DFT results

With r2SCAN, we obtain for Tb2Ge2O7 (Fd-3m) (metal: Mg) a reduction limit V_red (vs. Mg) of 1.54 V and a Q_red (first step, Mg uptake) of 93 mAh/g.